Computed values

r2SCAN+rVV10 gives Rb2SnTeO6 (space group P-31c) (temperature: 300) a LTC in the direction of easiest heat flow at 300 K from the phonon Boltzmann equation at the r2SCAN level of 3.66 W/(m·K), a lattice thermal conductivity along the least conductive direction at 300 K (BTE, r2SCAN) of 1.54 W/(m·K), a ratio of maximum to minimum directional lattice thermal conductivity at 300 K from the Boltzmann transport equation with the r2SCAN functional of 2.38, an average lattice thermal conductivity κL at 300 K without isotope scattering (Boltzmann transport equation, r2SCAN) of 2.98 W/(m·K), a mean phonon Γ/ω at 300 K (r2SCAN BTE) of 1.7 % and a relative coherence contribution to the lattice thermal conductivity at 300 K (BTE, r2SCAN) of 8 %.

r2SCAN+rVV10 predicts that HoScO2Br2 (space group Pmmn, orthorhombic) (temperature: 300) has a LTC in the direction of easiest heat flow at 300 K from the phonon Boltzmann equation at the r2SCAN level of 9.09 W/(m·K), an average lattice thermal conductivity κL at 300 K without isotope scattering (Boltzmann transport equation, r2SCAN) of 6.15 W/(m·K), a relative weight of four-phonon processes in the scattering of heat-conducting phonons at 300 K (r2SCAN Boltzmann transport) of 13 % and a Λ at κ_cum/κL = 0.5 (r2SCAN phonon BTE, 300 K) of 12.5 nm.